| Compound | Space group | Theory | Result |
|---|---|---|---|
| Ti₃Fe₂Ga₃ | P6̄2m | DFT-r2SCAN | Ti atomic magnetic moment μ(Ti) -0.50 Bohr magnetons; Fe atomic magnetic moment μ(Fe) 1.85 Bohr magnetons; Ga atomic magnetic moment μ(Ga) 0.03 Bohr magnetons |
| cerium nickel borocarbide | I4/mmm | DFT-r2SCAN | L* 79; a* (CIELAB colour) -3; CIELAB yellow-blue coordinate b* 6; chroma in the CIE L*a*b* colour space 6 |
| Y₂ScIr₄Ga₃ | P4̄m2 | DFT-r2SCAN | volume-normalized absorption cross section of a small nanosphere in water (400–700 nm) 14 μm²/μm³; volume-normalized absorption cross section of a small nanosphere in water (700–1350 nm) 5.9 μm²/μm³ |
| MgHfZr₄ | P2₁/m | DFT-r2SCAN | Fermi-level density of states g(E_F) in the presence of SOC 1.12 per eV per atom; cohesive energy E_c including the spin-orbit interaction 4.92 eV/atom |
| Ca2AgSn | Fm-3m | DFT-r2SCAN | spectral position of the reflectivity minimum 550 nm; reflectivity at the dip 47 % |
| KAcPo₂ | R3̄m | r2SCAN+rVV10 | heat of formation -1.50 eV/atom |
| C6ON4 | P21/c | r2SCAN+SOC | valence-band spin splitting Δ_v 0.00 meV; valence-band linear Rashba/Dresselhaus spin-splitting coefficient 0.00 eV Å; spin splitting of the conduction band 0.00 meV; coefficient α of the linear-in-k spin splitting in the conduction band 0.00 eV Å |
| Na2ZnBr4 | Pnma | r2SCAN+rVV10 | bulk-to-shear modulus ratio 2.44; longitudinal wave velocity 2.81 km/s; shear sound velocity 1.44 km/s; average speed of sound 1.62 km/s; characteristic Debye temperature Θ 157 K; minimum lattice thermal conductivity κ_min 0.34 W/m-K |